Calculations on CuPd(110) on top of rutile-structured SnO2(100) with r2SCAN+rVV10 with HSE06 band edges yield a Schottky barrier height for electrons of -0.13 eV. Calculations on TiB2 on InP(110) with r2SCAN yield an areal energy density of the interface of 2.16 J m⁻². Calculations on Fddd Sc2Te3(001) on P63/mmc AgAlO2(10-10) with r2SCAN+rVV10 yield an ideal work of separation (W_sep) of 0.86 J m⁻², a shortest distance across the interface of 1.99 Å and an interface dipole potential of 0.75 eV. Calculations on a Cd0.3125Mg0.6875S0.1875Se0.8125/Hg0.4375Zn0.5625Se0.8125Te0.1875 heterostructure, pseudomorphic on InP(001) with HSE06+SOC yield a conduction band lineup (second layer measured from the first layer) of -0.934 eV, a valence band lineup (first layer measured from the second layer) of -1.010 eV, a calculated energy gap of the first layer of 2.789 eV and a calculated energy gap of the second layer of 0.844 eV. With HSE06+SOC, we obtain for an AlGaSb (Al content 43.75%)/AlSb heterostructure, pseudomorphic on GaSb(001) a conduction band lineup (second layer measured from the first layer) of 0.081 eV, a valence band lineup (first layer measured from the second layer) of 0.255 eV, a calculated energy gap of the first layer of 1.120 eV and a calculated energy gap of the second layer of 1.456 eV. With r2SCAN+rVV10, we obtain for the AgBr(100)/InSb(100) interface an ideal work of separation (W_sep) of 0.67 J m⁻², a shortest distance across the interface of 2.70 Å and an interface dipole potential of 0.15 eV. With r2SCAN, we obtain for a film of NiSb on O-terminated diamond(111) an areal energy density of the interface of -1.32 J m⁻². With r2SCAN, we obtain for the a-Al2O3–crystalline HfWN2 interface, with 7 O/nm² at the interface (remark: a learned potential made the glass; this method failed its lab check) an effective metal work function of 5.445 eV. With r2SCAN+rVV10 with HSE06 band edges, we obtain for the VSe2/1L-PbI2 contact (remark: this method failed a lab check: a barrier's change between two contacts, against spectra) a Schottky barrier height for holes of 1.618 eV. With r2SCAN+rVV10, we obtain for the BaPd(010)/cubic LaAlO3(110) interface (remark: this method failed a lab check: work of separation) an ideal work of separation (W_sep) of 0.67 J m⁻². Calculations on the ferroelectric orthorhombic ZrO2(210)/Al(111) interface with r2SCAN+rVV10 (remark: this method missed its lab check) yield a film's out-of-plane static permittivity of 22.6. With r2SCAN+rVV10 with HSE06 band edges, we obtain for P-31m Ta2N(10-10) on Pmc21 ScAlN2(010) [wurtzite (10-10)] (remark: this method failed a lab check: a barrier's change between two metals on one substrate) a Schottky barrier height for electrons of 1.91 eV and a Schottky barrier height for holes of 2.30 eV.